DFT results

According to r2SCAN, a (11-20)-oriented surface of KO3Br (space group R3m) (thickness t = 11.8 Å) has an ionization energy of 6.75 eV.
According to PBE+D3, a freestanding sheet of BiSbTe3 (space group C2/m) (1-layer) has an ionization energy of 5.10 eV.
Experimentally, SrF2 (Fm-3m) has an ionisation energy of 10.96 eV (printed as work function, Fermi energy plus half the gap). At the PBEsol+D3(BJ) level, a (111)-oriented surface of cubic SrF2 (space group Fm-3m) (thickness t = 6.8 Å) shows an ionization energy of 7.68 eV.
At the PBE+D3(BJ) level, a freestanding sheet of PbZnTe2 (space group P63mc) (2-layer stack) (remark: doubtful) shows an ionization energy of 4.97 eV.
Experimentally, AlAs (F-43m) has an ionisation energy of 6 eV. At the r2SCAN level, a (110)-oriented surface of AlAs (thickness t = 6.1 Å) shows an ionization energy of 5.61 eV.
At the PBE+D4 level, a (11-20)-oriented surface of BaCd2Sb2 (space group P-3m1) (thickness t = 4.9 Å) shows an ionization energy of 4.14 eV.
According to PBE, a (11-20)-oriented surface of MgTiNi2Bi2 (space group R3m) (thickness t = 4.3 Å) has an ionization energy of 3.88 eV.
Measurements on GaTe (C2/m) find an ionisation energy of 4.95 eV. At the PBE+D4 level, a freestanding sheet of hexagonal GaTe (1-layer) shows an ionization energy of 5.32 eV.
According to PBE, the (010) surface of InGaS3 (space group Cm) (5.8 Å film) has an ionization energy of 6.23 eV.
According to rev-vdW-DF2, a (10-10)-oriented surface of AlInO3 (space group P63/mmc) (thickness t = 5.7 Å) has an ionization energy of 6.16 eV.
At the WC level, a (001)-oriented surface of rutile CrO2 (thickness t = 5.8 Å) shows an ionization energy of 6.30 eV.
At the SCAN level, a (010)-oriented surface of Si2GeN4 (space group P21/m) (thickness t = 7.4 Å) shows an ionization energy of 6.08 eV.
According to optB88-vdW, the (100) surface of HfO2 (space group P42/nmc) (5.4 Å film) has an ionization energy of 5.02 eV.
According to r2SCAN, a (11-20)-oriented surface of KO3Cl phase II (space group R3m) (thickness t = 8.6 Å) has an ionization energy of 6.78 eV.
According to PBE, a (11-20)-oriented surface of Si2CGe (space group P3m1) (thickness t = 6.9 Å) has an ionization energy of 4.58 eV.
At the LDA level, a freestanding sheet of WSSe (space group P-3m1) (2-layer stack) shows an ionization energy of 4.47 eV.